Formula & Space group & Functional & Heat of formation [eV atom⁻¹] \\
\hline
AuTeCl$_{7}$ & No. 2 & r2SCAN+D4 & -0.64 \\
Li$_{2}$FeGeO$_{4}$ & No. 31 & r2SCAN+U & -2.04 \\
Mo$_{2}$SeI$_{2}$ & No. 1 & DFT-r2SCAN & -0.50 \\
Li$_{2}$MgAl & No. 216 & DFT-HSE06 & -0.13 \\
YTiSi & No. 62 & DFT-PBE & -0.62 \\
LiCo(CO$_{3}$)$_{2}$ & No. 148 & DFT-r2SCAN & -1.56 \\
Na$_{2}$RaSiO$_{4}$ & No. 11 & DFT-r2SCAN & -2.62 \\
Ag$_{2}$BaZrS$_{4}$ & No. 121 & r2SCAN+rVV10 & -1.30 \\
ScNiC$_{2}$ & No. 38 & DFT-r2SCAN & -0.39 \\
AgB3S5 & P1 & r2SCANh & -0.33 \\
Ba2(SO3)(SO4) & P21/m & r2SCANh & -2.42 \\
ZrFe$_{6}$Sn$_{6}$ & No. 191 & r2SCAN+rVV10 & -0.08 \\